Calculated properties

When Te-substituted 3C-SiC (F-43m, 0.926% of the Si sublattice, dopant concentration 4.5×10²⁰ cm⁻³) (periodic array of neutral dopants, at the undoped r2SCAN lattice) is calculated with DFT-r2SCAN (remark: not checked against measurements), the average linear lattice strain if the cell were allowed to relax is 0.117 %, the linear lattice dilation per unit dopant density is 2.61 Å³ and the calculated lattice-strain component of ΔEg upon doping is 0.002 eV.

When Si (Fd-3m) with Bi on 1.85% of the Si sites (9.2×10²⁰ cm⁻³) (periodic array of neutral dopants, at the undoped r2SCAN lattice) is calculated with DFT-r2SCAN, the average linear lattice strain if the cell were allowed to relax is 0.422 % and the linear lattice dilation per unit dopant density is 4.60 Å³.

We ran r²SCAN+rVV10 on 2H-MoS₂ (space group P63/mmc) with Ta replacing 2% of the Mo atoms (3.7×10²⁰ cm⁻³) (bulk layered crystal, periodic array of neutral dopants, at the undoped r2SCAN+rVV10 lattice) (remark: not checked against measurements) and found that its average linear lattice strain if the cell were allowed to relax is -0.044 %, its relative change in lattice parameter c on relaxing the cell is -0.461 %, its strain normal to the c axis if the cell were allowed to relax is 0.165 %, its linear lattice dilation per unit dopant density is -1.18 Å³ and its calculated lattice-strain component of ΔEg upon doping is -0.028 eV.

When InP (F-43m) with Si on 3.7% of the P sites (7.3×10²⁰ cm⁻³) (periodic array of neutral dopants, at the undoped r2SCAN+rVV10 lattice) is calculated with DFT-r2SCAN (remark: not checked against measurements), the average linear lattice strain if the cell were allowed to relax is 0.093 %, the linear lattice dilation per unit dopant density is 1.28 Å³ and the calculated lattice-strain component of ΔEg upon doping is -0.016 eV.